formula  symmetry  system  method  result
AlBa₃As₃  Cmce  -  r²SCAN  electronic contribution to the dielectric constant from r2SCAN 8.23
WGa₂₀Sc₁₁O₄₈  F222  -  r²SCAN  formation energy per atom -2.6 eV/atom
BaGaBO₃F₂  P6₃/m  boron-site copper  the study of a defect (r2SCAN, against HSE06's band edges)  ΔEf of the defect at midgap under optimal growth conditions for its formation 2.63 eV
Ti₃Cd₂O₈  C2/m  -  HSE06  net spin moment 0.0 μB/atom
SnPtSe  P2₁3  -  DD-r2SCANH with spin-orbit coupling  calculated bandgap energy 0.8 eV
V₂ZrCaO₈  I4̄m2  -  r²SCAN  net spin moment 0.0 μB/atom
ZnInGaO4  R3m  Co on Zn's site  the study of a defect in DD-RSH-CAM (in r2SCAN's lattice)  donor ionisation energy EC − ED calculated with DD-RSH-CAM 2.03 eV; depth of the deepest CTL from the closest band edge (DD-RSH-CAM functional) 2.03 eV
Ti₂AsTe₂  R3̄m  -  PBEsol  shear modulus G 31 GPa; E-modulus 76 GPa
SnZrO₃  R3̄  -  QSGW  calculated bandgap energy 4.5 eV
MgSbF₅  P2₁/c  -  G0W0 from r2SCAN (with r2SCAN's spin-orbit coupling added)  calculated spin-orbit-corrected G0W0 minimum direct gap 7.60 eV; calculated ΔEg (direct minus fundamental, SOC-corrected G0W0) 0.00 eV
Mg2Pd2Ga  Immm  (013) surface  r²SCAN  γ_surf 1.1 J/m2
ZnCd₂S₃  Imm2  -  HSE06  calculated minimum direct band gap 2.37 eV